| Compound | Space group | System | Method | Surface energy per unit area [J m⁻²] |
|---|---|---|---|---|
| (110) ordered TaW0.8Mo0.2 surface | P4/mmm, No. 123 | 9.1 Å film | EAM (force field) | 2.2 |